Simulation summary

Formula & Case & Theory & Remark & Isotropic ²⁵Mg hyperfine coupling a [MHz] & Axial ²⁵Mg hyperfine coupling b (A∥ = a + 2b) [MHz] \\
\hline
magnesium oxide & complex of a vacancy on the magnesium sublattice and a lithium dopant on a magnesium site (V$_\text{Mg}$–Li$_\text{Mg}$), charge 0, spin 1/2, about C2v symmetry, nucleus: Mg with 6 O at 2.02 to 2.32 Å, 2.32 Å from the atom with the most spin, mean of 4 alike & PBEsol on HSE06 geometries & the isotropic part lacks core polarization & 0.64 & -0.16 \\